Calculated properties

When randomly distributed substitutional Al on Lu sites in cubic LuAl2 (space group #227) (defect-to-lattice-site ratio 5.9:100, corresponding to 18% of the lutetium positions) is calculated with DFT-PBEsol, the closest Lu···Lu contact is 3.27 Å, the smallest separation between any lutetium atom and its nearest aluminum neighbour is 3.05 Å and the closest Al···Al contact is 2.65 Å.